Calculated properties

compound & symmetry & case & functional & remark & result \\
\hline
Pt$_{8}$V & - & film, in (110) orientation,, approx. thickness 12 Å, Ni instead of the outermost Pt & PBEsol & - & electronic DOS in a window of about ±0.2 eV centered on the Fermi energy 1.131 states/eV per atom; degree of spin polarisation around E$_{F}$ -2.32 %; highest spin magnetic moment among all atomic sites 0.144 μ_B \\
orthorhombic Al$_{6}$NiRu$_{3}$ & Amm2, orthorhombic & - & PBEsol & - & electronic DOS in a window of about ±0.2 eV centered on the Fermi energy 0.370 states/eV per atom; modulus of rigidity (Hill average) 88.90 GPa; aggregate Young's modulus Y (VRH) 228.8 GPa; Poisson's ratio (Voigt–Reuss–Hill average) 0.287; longitudinal wave speed c$_{L}$ in a polycrystal 6.742 km/s; transverse elastic wave velocity in the polycrystal 3.684 km/s \\
orthorhombic Mo$_{3}$Ti$_{2}$Si$_{3}$ & Ibam, orthorhombic & (100) surface, 9.6 Å thick film & PBEsol & - & electronic DOS in a window of about ±0.2 eV centered on the Fermi energy 0.935 states/eV per atom \\
AlZnZr$_{2}$ & - & film, in (100) orientation,, thickness ≈ 11 Å, indexed as {110} in the underlying tetragonal cell, Tl substituted for the outermost Al & vdW-DF2 & - & electronic DOS in a window of about ±0.2 eV centered on the Fermi energy 0.924 states/eV per atom \\
tetragonal InAgAuPd & I$\bar{4}$m2, tetragonal & (100) surface, 8.3 Å thick film & r²SCAN+SOC & - & electronic DOS in a window of about ±0.2 eV centered on the Fermi energy 0.369 states/eV per atom \\
InAuCuBi & P3m1 & (11-20) surface, 8.7 Å film & LDA & - & electronic DOS in a window of about ±0.2 eV centered on the Fermi energy 0.554 states/eV per atom \\
rhombohedral AlGaPdLa & R3m, rhombohedral & (11$\bar{2}$0) surface, 4.2 Å thick film & r²SCAN+SOC & - & electronic DOS in a window of about ±0.2 eV centered on the Fermi energy 1.158 states/eV per atom \\
tetragonal ZnNiPtHf & I$\bar{4}$m2, tetragonal & (100) surface, 9.9 Å thick film & LDA & - & electronic DOS in a window of about ±0.2 eV centered on the Fermi energy 0.658 states/eV per atom \\
Ru$_{2}$BaAs$_{2}$ & - & film, in (101) orientation,, ~8 Å thick, indexed on the ordered crystal's axes, outermost As replaced by Sb & BLYP & - & electronic DOS in a window of about ±0.2 eV centered on the Fermi energy 0.978 states/eV per atom \\
rhombohedral Al$_{2}$PAs & R$\bar{3}$m, rhombohedral & - & r²SCAN+D4 & - & electronic DOS in a window of about ±0.2 eV centered on the Fermi energy 0.272 states/eV per atom \\
rhombohedral PdPtLa$_{2}$ & R$\bar{3}$m, rhombohedral & - & HISS & - & electronic DOS in a window of about ±0.2 eV centered on the Fermi energy 0.494 states/eV per atom; average electron speed at the Fermi level 5.828 10⁵ m/s \\
tetragonal CuPdHf & P4/mmm, tetragonal & (110) surface, 4.7 Å thick film & r²SCAN+SOC & - & electronic DOS in a window of about ±0.2 eV centered on the Fermi energy 0.668 states/eV per atom \\
Pt3Si & C2/m & (010) surface, 11.7 Å film & vdW-DF2 & - & electronic DOS in a window of about ±0.2 eV centered on the Fermi energy 0.501 states/eV per atom \\
Zr6AuAg & I4/mmm & (100) surface, 6.7 Å film & r2SCAN & - & electronic DOS in a window of about ±0.2 eV centered on the Fermi energy 1.422 states/eV per atom \\
PdPt$_{4}$Fe & - & film, in (101) orientation,, around 11 Å in thickness & HSE12s & - & electronic DOS in a window of about ±0.2 eV centered on the Fermi energy 0.437 states/eV per atom; degree of spin polarisation around E$_{F}$ -19.97 %; highest spin magnetic moment among all atomic sites 3.901 μ_B \\
Rh$_{2}$FeGe & - & film, in (100) orientation,, ~8 Å thick, indexed on the ordered crystal's axes, outermost Fe replaced by Co & HSE12 & - & electronic DOS in a window of about ±0.2 eV centered on the Fermi energy 0.268 states/eV per atom; degree of spin polarisation around E$_{F}$ -17.40 %; highest spin magnetic moment among all atomic sites 3.667 μ_B \\
monoclinic Nb$_{2}$PtS$_{4}$Se$_{2}$ & C2/m, monoclinic & free-standing 2D crystal, number of layers: 1 & r²SCAN+D3(BJ) & - & electronic DOS in a window of about ±0.2 eV centered on the Fermi energy 0.169 states/eV per atom \\
monoclinic InNiCoSb & P2$_{1}$, monoclinic & (100) surface, 4.9 Å thick film & r²SCAN+SOC & - & electronic DOS in a window of about ±0.2 eV centered on the Fermi energy 0.601 states/eV per atom; highest spin magnetic moment among all atomic sites 1.755 μ_B; maximum on-site orbital magnetic moment (absolute value) 0.085 μ_B \\
trigonal WTa$_{2}$ & P$\bar{3}$m1, trigonal & (10$\bar{1}$1) surface, 9.2 Å thick film & TM & - & electronic DOS in a window of about ±0.2 eV centered on the Fermi energy 1.019 states/eV per atom \\
rhombohedral BiMg$_{5}$ & R32, rhombohedral & (10$\bar{1}$0) surface, 9.6 Å thick film & HSE03 & - & electronic DOS in a window of about ±0.2 eV centered on the Fermi energy 0.443 states/eV per atom \\
Ca6ZnGa & I4/mmm & (100) surface, 7.8 Å film & LDA & - & electronic DOS in a window of about ±0.2 eV centered on the Fermi energy 1.065 states/eV per atom \\
perovskite lanthanum vanadite & Pnma, orthorhombic & (100) surface, 5.5 Å thick film & PBEsol & not the ground state & electronic DOS in a window of about ±0.2 eV centered on the Fermi energy 0.380 states/eV per atom; degree of spin polarisation around E$_{F}$ 88.94 %; highest spin magnetic moment among all atomic sites 1.359 μ_B \\
tetragonal GaPtCoTi & I$\bar{4}$m2, tetragonal & (100) surface, 5.8 Å thick film & r2SCAN & - & electronic DOS in a window of about ±0.2 eV centered on the Fermi energy 0.890 states/eV per atom \\
tetragonal VMnYSi$_{2}$ & I$\bar{4}$m2, tetragonal & (100) surface, 3.8 Å thick film & PBEsol & doubtful & electronic DOS in a window of about ±0.2 eV centered on the Fermi energy 0.762 states/eV per atom; degree of spin polarisation around E$_{F}$ -24.76 %; highest spin magnetic moment among all atomic sites 2.037 μ_B \\